{"compound": "Zn2SiGeP4", "space_group": "Pm", "method": "DFT (PBEsol)", "average volume per atom [Å^3/atom]": 19.4}
{"compound": "HgZnSe2", "space_group": "P3m1", "system": "Vac(Se)^{0} defect (site 6 of 8), supercell of 48 atoms", "method": "r2SCAN+D3(BJ)", "calculated electronic gap between occupied and empty levels [eV]": 0.000}
{"compound": "Zr2PtPdGa2", "space_group": "P-6m2", "system": "(11-20) surface, 6.7 Å film", "method": "optPBE-vdW", "calculated E_g [eV]": 0.00}
{"compound": "CaYCu2Ga4 (010)", "space_group": "Amm2", "system": "10.6 Å thick film", "method": "SevenNet-0 (machine-learned potential)", "surface energy σ [J m⁻²]": 0.96}
{"compound": "ZrMoSe3Te", "space_group": "P3m1", "system": "P substituting for Se (site 3 of 3), 1 in 12", "method": "rVV10", "energy of substitution [eV]": 1.20}
{"compound": "BaMg4In8", "space_group": "C2/m", "system": "H(i)^{0} defect, supercell of 26 atoms", "method": "AM05", "near-Fermi-level density of states (DOS, window half-width ≈ 0.4 eV) [states/eV per atom]": 0.390}
{"compound": "La5Ga2 (001)", "space_group": "C2/c", "system": "8.7 Å thick film", "method": "HSE06 hybrid DFT", "remark": "doubtful: the cells may differ in a second way, such as a distortion that only some of them made, so their differences needn't come from the stated change", "near-Fermi-level density of states (DOS, window half-width ≈ 0.2 eV) [states/eV per atom]": 0.934}
{"compound": "ScZrBi", "system": "(001) slab, slab thickness of about 8 Å, surface indexed in the ordered cell", "method": "DFT-LDA", "calculated E_g [eV]": 0.00}
{"compound": "Fr2TeS2", "space_group": "Cmc21", "method": "DFT (PBEsol)", "E_form [eV/atom]": -0.80}
{"compound": "Au4In2Sb", "space_group": "P21/m", "system": "Vac(In)^{0} defect (6-fold site), supercell size: 28 atoms, reference: pure elements", "method": "r2SCAN meta-GGA", "E_f [eV]": 0.82}
{"compound": "Sr3Rh2Zn", "space_group": "R-3c", "system": "Ca(Sr) defect, 1/12 substitution", "method": "r2SCAN+SOC", "remark": "doubtful: it includes the strain energy of another functional's geometry", "energy of substitution [eV]": -0.06}
{"compound": "ReB2-type RuB2", "space_group": "P63/mmc", "system": "(11-20) surface, 8.7 Å film", "method": "DFT-LDA", "remark": "doubtful: it includes the strain energy of another functional's geometry", "surface energy σ [J m⁻²]": 3.14}
{"compound": "ThSe", "system": "(110) slab, thickness t ≈ 10 Å", "method": "v2-sregTM", "WF [eV]": 2.64}
{"compound": "Mg6RhAg2", "space_group": "P-3m1", "system": "(0001) surface, 8.7 Å film", "method": "r2SCAN meta-GGA", "surface energy σ [J m⁻²]": 0.96}
{"compound": "CaPbTi2O6", "space_group": "Amm2", "method": "HISS", "calculated largest gap near E_F [eV]": 4.164, "calculated electronic gap between occupied and empty levels [eV]": 4.164}
{"compound": "Fe2PtNi (100)", "space_group": "I4/mmm", "system": "3.6 Å thick film", "method": "HSE06 hybrid DFT", "WF [eV]": 4.50}
{"compound": "Au2ZnAt4 (101)", "space_group": "I-42m", "system": "5.7 Å thick film", "method": "HSEsol", "electron affinity χ [eV]": 2.77}
{"compound": "TaNb4Cu4Si4", "space_group": "I4/m", "system": "Vac(Nb)^{0} defect, supercell of 26 atoms", "method": "DFT-LDA", "near-Fermi-level density of states (DOS, window half-width ≈ 0.4 eV) [states/eV per atom]": 0.426}
{"compound": "Ga2AlSb3", "space_group": "Pmm2", "system": "Ga(Sb)^{0} defect (site 1 of 4), supercell of 24 atoms", "method": "SOGGA11", "calculated electronic gap between occupied and empty levels [eV]": 0.000}
{"compound": "Hf3Zr4N7", "space_group": "R3", "method": "r2SCAN-L", "near-Fermi-level density of states (DOS, window half-width ≈ 0.4 eV) [states/eV per atom]": 0.336}
{"compound": "CaPt4Al6", "space_group": "P-6m2", "method": "r2SCAN meta-GGA", "cell length a [Å]": 7.279, "length of lattice vector c [Å]": 4.010}
{"compound": "CuSbSe (010)", "space_group": "Pnma", "system": "8.2 Å thick film", "method": "HSE06 hybrid DFT", "calculated E_g [eV]": 0.00}
{"compound": "IrCo", "space_group": "I41/amd", "method": "DFT (PBEsol)", "cell length a [Å]": 3.618, "length of lattice vector c [Å]": 7.414, "ρ_calc [g/cm³]": 17.19, "avg. NN distance r_NN [Å]": 2.558, "minimum atomic pair distance r_min [Å]": 2.558}
{"compound": "ScRu2Ge2", "space_group": "I4/mmm", "method": "HSE06 hybrid DFT", "B_0 [GPa]": 162}